Simulation summary

crystal & symmetry & system & functional & remark & ionization potential [eV] \\
\hline
rubidium calcium chloride (RbCaCl3) & P4/mbm, #127 & (100) surface, 11.1 Å thick film & WC & - & 6.7 \\
Mg2CdZn2S5 & I-4m2 & (100) surface, 5.9 Å film & N12 & - & 5.8 \\
BrHIY & P6_3mc, #186 & sheet, thickness of 4 layers & HSE06+D3 & doubtful & 6.1 \\
indium aluminum nitride (In2AlN3) & I-4m2, #119 & (100) surface, 6.7 Å thick film & GGA-PBEsol & - & 5.3 \\
YFBr2 & P63/mmc & sheet, 3 layers & N12 & - & 7.3 \\
francium nickel sulfide (Fr2Ni3S4) & Fmmm, #69 & (110) surface, 5.1 Å thick film & HSE06 hybrid DFT & - & 3.4 \\
Ba2Br2CN2(010) surface & C2/m, #12 & 11.5 Å thick film & DFT-LDA & - & 4.9 \\
MgSbSe2Br & - & (110) film, about 11 Å thick (on the ordered crystal's own axes), with Cl for the outermost Br & HISS+SOC & - & 6.4 \\